Formula  Symmetry  System  Method  Remark  Result
ordered Al0.625Ga0.375P0.25Sb0.75  Pm  -  GGA-PBEsol  -  cell volume per atom 26.8 Å³ per atom
Cu3AsSe4  Pmn21  -  SCAN+rVV10  -  DOS within ~0.4 eV of E_F 0.295 states/eV per atom
CoO8Cl2  -  2D form  GGA-PBEsol  doubtful  calculated max. energy gap near E_F 1.009 eV
TcSrO3  C2/m  Ga-on-Tc substitution, substituted fraction x = 1/6  r²SCAN+D3(BJ)  -  calculated max. energy gap near E_F 0.370 eV; calculated HOMO-LUMO gap 0.370 eV
CuGeP2 (110) surface  I-42d  3.7-Å-thick slab  optB88-vdW  -  DOS within ~0.2 eV of E_F 0.676 states/eV per atom
ordered LuAl0.25Ga0.75C  Cm  -  r²SCAN  -  DOS within ~0.4 eV of E_F 0.113 states/eV per atom; modulus of rigidity (Hill average) 88.71 GPa; polycrystalline Young's modulus (Hill) 211.7 GPa; mixing energy relative to LuAlC and LuGaC in the Cmcm structure -1.710 meV/atom; isotropic Poisson ratio (VRH) 0.193; v_L (polycrystal) 5.082 km/s
RhTaGe (010) surface  Pnma  7.7-Å-thick slab  r²SCAN  -  γ_surf 2.51 J m-2
WVGeSi3  P4mm  Sb-on-Ge substitution, substituted fraction x = 1/4  HSE  -  DOS within ~0.4 eV of E_F 0.248 states/eV per atom